Li2P2Pd2Pu (R-3m)
functional: r2SCAN meta-GGA
site-resolved magnetic moment (Pu): 4.78 μB
site-resolved magnetic moment (Pd): -0.07 μB
site-resolved magnetic moment (P): -0.07 μB